Simulation summary

Calculations on the reaction Hf(NMe2)4 → C8H23HfN4* + H* (by C-H scission; Hf(NMe2)4 = tetrakis(dimethylamido)hafnium) at a full inhibitor layer of isopropanol (bound by iPrOH → C3H7O* + ½ H2; 4.0 per nm²) on clean (110) facet of W (1.48 nm² surface unit cell) with r2SCAN+rVV10 (remark: not checked against measurements) yield a transition-state energy (relative to the separated reactants) of 0.68 eV, an activation barrier (from the adsorbed state) of 1.42 eV and a shift of the transition-state energy by the inhibitor (inhibited less uninhibited surface, each at its best site) of 4.30 eV.

Calculations on the reaction OMe* + BuSH → SBu* + MeOH (BuSH = butanethiol) on α-cristobalite SiO2(101) with 4.9 OCH3 per nm² (1.63 nm² cell) with ωB97M-V//r2SCAN+rVV10 with a CCSD(T) cluster correction (remark: r2SCAN+rVV10 missed its lab check on barriers) yield a transition-state energy (relative to the separated reactants) of 1.49 eV.

With HSE06-D3(BJ)//r2SCAN+rVV10, we obtain for the reaction [C5H9O2]* + MoO2Cl2 → Cl* + [C5H9O2]MoO2Cl at a full inhibitor layer of pivalic acid (bound by tBuCOOH + OH* → C5H9O2* + H2O; 3.6 per nm²), less one molecule per cell, on amorphous Al2O3 with 7.2 OH per nm² (1.11 nm² cell) (remark: not checked against measurements; from a constrained structure, not a true saddle; one patch of a glass that a learned potential made; the products lie above the transition state; the slab has a lower form) a transition-state energy (relative to the separated reactants) of 0.77 eV.

With PBE0-D3(BJ) on r2SCAN+rVV10 geometries, we obtain for the reaction Si-O + H2O → Si-OH + H-O of one molecule with one Si-O bond in amorphous ZrSiO4 (mean over 3 typical bonds) (remark: barely checked against measurements; a learned potential made the glass; probably about 0.2 eV too low, to judge by coupled cluster on molecules; the search is unsure in glasses with a metal; at some sites the attacked bond doesn't fully break; at some sites a higher saddle may lie on the way; at some sites the H passes by way of another atom) a transition-state energy (relative to the free gas and the empty glass) of 1.22 eV.